Calculations on Ge/In0.25Ga0.75As on Ge(110) with HSE06 with spin–orbit coupling yield a valence band discontinuity ΔEv (positive if higher in Ge) of 0.430 eV, a computed Eg(Ge) of 0.716 eV and a computed Eg(In0.25Ga0.75As) of 0.977 eV.
With a dielectric-dependent hybrid with spin–orbit coupling, we obtain for the interface of β-Ga1.5Al0.5O3 with β-Al1.25In0.25Ga0.5O3, (−201) orientation, at the in-plane lattice constant of β-Ga2O3 (remark: this method failed a lab check: barrier for holes) a valence band discontinuity ΔEv (positive if higher in β-Ga1.5Al0.5O3) of 0.106 eV.
Calculations on PbSn0.25Ti0.75O3/KTaO3 on SrTiO3(001) with a dielectric-dependent hybrid with spin–orbit coupling yield a valence band discontinuity ΔEv (positive if higher in PbSn0.25Ti0.75O3) of 1.169 eV, a computed Eg(PbSn0.25Ti0.75O3) of 2.545 eV and a computed Eg(KTaO3) of 3.854 eV.
Calculations on the interface of Ga0.9375Al0.0625As with MgSe0.1875S0.8125, (110) orientation, at the in-plane lattice constant of In0.5Al0.5P with HSE06 with spin–orbit coupling yield a valence band discontinuity ΔEv (positive if higher in Ga0.9375Al0.0625As) of 2.362 eV, a computed Eg(Al0.0625Ga0.9375As) of 1.311 eV and a computed Eg(MgS0.8125Se0.1875) of 4.111 eV.
Calculations on the interface of Mg0.0625Cd0.125Zn0.8125O with Zn0.625Mg0.375O, (0001) orientation, at the in-plane lattice constant of ZnO with HSE06 with spin–orbit coupling (remark: this method failed a lab check: barrier for holes) yield a valence band discontinuity ΔEv (positive if higher in Mg0.0625Cd0.125Zn0.8125O) of 0.357 eV.
Calculations on BaTiO3/SrSnO3 on BaTiO3(001) with a dielectric-dependent hybrid with spin–orbit coupling yield a valence band discontinuity ΔEv (positive if higher in BaTiO3) of 0.978 eV, a computed Eg(BaTiO3) of 3.187 eV and a computed Eg(SrSnO3) of 4.503 eV.
Calculations on the interface of β-AlGaO3 with β-Ga1.75Al0.25O3, (001) orientation, at the in-plane lattice constant of β-Al1.25Ga0.75O3 with a dielectric-dependent hybrid with spin–orbit coupling (remark: this method failed a lab check: barrier for holes) yield a valence band discontinuity ΔEv (positive if higher in β-AlGaO3) of -0.109 eV.
With a dielectric-dependent hybrid with spin–orbit coupling, we obtain for the interface of BiLu0.5Sc0.5O3 with Pb0.5Sr0.5SnO3, (001) orientation, at the in-plane lattice constant of BiLu0.5Sc0.5O3 a valence band discontinuity ΔEv (positive if higher in BiLu0.5Sc0.5O3) of 0.340 eV, a computed Eg(BiSc0.5Lu0.5O3) of 3.556 eV and a computed Eg(Sr0.5Pb0.5SnO3) of 3.211 eV.
Calculations on the interface of Ba0.5Sr0.5Sn0.5Ti0.5O3 with Ba0.5Sr0.5Hf0.75Ti0.25O3, (001) orientation, at the in-plane lattice constant of Ba0.5Sr0.5Sn0.5Ti0.5O3 with a dielectric-dependent hybrid with spin–orbit coupling yield a valence band discontinuity ΔEv (positive if higher in Ba0.5Sr0.5Sn0.5Ti0.5O3) of 0.093 eV, a computed Eg(Ba0.5Sr0.5Sn0.5Ti0.5O3) of 5.092 eV and a computed Eg(Ba0.5Sr0.5Hf0.75Ti0.25O3) of 4.663 eV.
With HSE06 with spin–orbit coupling, we obtain for the interface of AlSb0.3125As0.6875 with Mg0.5625Zn0.4375Se, (110) orientation, at the in-plane lattice constant of InP a valence band discontinuity ΔEv (positive if higher in AlSb0.3125As0.6875) of 1.513 eV, a computed Eg(AlAs0.6875Sb0.3125) of 1.586 eV and a computed Eg(Zn0.4375Mg0.5625Se) of 2.787 eV.
With HSE06 with spin–orbit coupling, we obtain for the interface of AlN with Ga0.25Al0.75N, (0001) orientation, at the in-plane lattice constant of GaN (remark: this method failed a lab check: barrier for holes) a valence band discontinuity ΔEv (positive if higher in AlN) of -0.090 eV.
With HSE06 with spin–orbit coupling, we obtain for ZnS0.3125Te0.6875/InP on InP(110) a valence band discontinuity ΔEv (positive if higher in ZnS0.3125Te0.6875) of 0.196 eV, a computed Eg(ZnS0.3125Te0.6875) of 1.724 eV and a computed Eg(InP) of 1.384 eV.
With HSE06 with spin–orbit coupling, we obtain for the interface of Ga0.25Al0.75N with Ga0.625Al0.375N, (0001) orientation, at the in-plane lattice constant of AlN (remark: this method failed a lab check: barrier for holes) a valence band discontinuity ΔEv (positive if higher in Ga0.25Al0.75N) of -0.397 eV.
With a dielectric-dependent hybrid with spin–orbit coupling, we obtain for the interface of SrSn0.25Hf0.75O3 with PbSn0.75Hf0.25O3, (001) orientation, at the in-plane lattice constant of BaZr0.75Sn0.25O3 a valence band discontinuity ΔEv (positive if higher in SrSn0.25Hf0.75O3) of -0.916 eV, a computed Eg(SrHf0.75Sn0.25O3) of 6.193 eV and a computed Eg(PbHf0.25Sn0.75O3) of 3.349 eV.
With a dielectric-dependent hybrid with spin–orbit coupling, we obtain for the interface of β-Ga1.75In0.25O3 with β-Ga1.75Al0.25O3, (001) orientation, at the in-plane lattice constant of β-Ga2O3 (remark: this method failed a lab check: barrier for holes) a valence band discontinuity ΔEv (positive if higher in β-Ga1.75In0.25O3) of 0.007 eV.
Calculations on the interface of Na0.5K0.5SbO3 with Na0.5K0.5TaO3, (001) orientation, at the in-plane lattice constant of Na0.5K0.5SbO3 with a dielectric-dependent hybrid with spin–orbit coupling yield a valence band discontinuity ΔEv (positive if higher in Na0.5K0.5SbO3) of -0.397 eV, a computed Eg(K0.5Na0.5SbO3) of 2.577 eV and a computed Eg(K0.5Na0.5TaO3) of 4.019 eV.
Calculations on the interface of Ga0.9375In0.0625N with Ga0.75In0.25N, (0001) orientation, at the in-plane lattice constant of Ga0.9375In0.0625N with HSE06 with spin–orbit coupling (remark: this method failed a lab check: barrier for holes) yield a valence band discontinuity ΔEv (positive if higher in Ga0.9375In0.0625N) of -0.183 eV.
With a dielectric-dependent hybrid with spin–orbit coupling, we obtain for the interface of SrTiO3 with CaHf0.25Zr0.75O3, (001) orientation, at the in-plane lattice constant of SrTiO3 a valence band discontinuity ΔEv (positive if higher in SrTiO3) of 0.644 eV, a computed Eg(SrTiO3) of 3.447 eV and a computed Eg(CaZr0.75Hf0.25O3) of 6.301 eV.
Calculations on Mg0.375Zn0.625O/ZnO on ZnO(0001) with HSE06 with spin–orbit coupling (remark: this method failed a lab check: barrier for holes) yield a valence band discontinuity ΔEv (positive if higher in Mg0.375Zn0.625O) of -0.334 eV.
Calculations on the interface of GaN with Al0.875In0.125N, (10−10) orientation, at the in-plane lattice constant of GaN with HSE06 with spin–orbit coupling (remark: this method failed a lab check: barrier for holes) yield a valence band discontinuity ΔEv (positive if higher in GaN) of 0.397 eV.
Calculations on the interface of KTaO3 with LaIn0.25Ga0.75O3, (001) orientation, at the in-plane lattice constant of KTaO3 with a dielectric-dependent hybrid with spin–orbit coupling yield a valence band discontinuity ΔEv (positive if higher in KTaO3) of -0.053 eV, a computed Eg(KTaO3) of 3.775 eV and a computed Eg(LaGa0.75In0.25O3) of 5.427 eV.
With a dielectric-dependent hybrid with spin–orbit coupling, we obtain for the interface of Pb0.5Ca0.5TiO3 with KNb0.25Ta0.75O3, (001) orientation, at the in-plane lattice constant of Pb0.5Ca0.5TiO3 a valence band discontinuity ΔEv (positive if higher in Pb0.5Ca0.5TiO3) of 1.647 eV, a computed Eg(Ca0.5Pb0.5TiO3) of 2.221 eV and a computed Eg(KTa0.75Nb0.25O3) of 3.585 eV.
Calculations on Hg0.375Zn0.0625Cd0.5625Se/GaSb on GaSb(110) with HSE06 with spin–orbit coupling yield a valence band discontinuity ΔEv (positive if higher in Hg0.375Zn0.0625Cd0.5625Se) of -1.187 eV, a computed Eg(Hg0.375Zn0.0625Cd0.5625Se) of 0.742 eV and a computed Eg(GaSb) of 0.593 eV.
With a dielectric-dependent hybrid with spin–orbit coupling, we obtain for the interface of Ba0.5Sr0.5Hf0.5Ti0.5O3 with Y0.5La0.5ScO3, (001) orientation, at the in-plane lattice constant of GdScO3 a valence band discontinuity ΔEv (positive if higher in Ba0.5Sr0.5Hf0.5Ti0.5O3) of -0.199 eV, a computed Eg(Ba0.5Sr0.5Hf0.5Ti0.5O3) of 4.477 eV and a computed Eg(La0.5Y0.5ScO3) of 6.345 eV.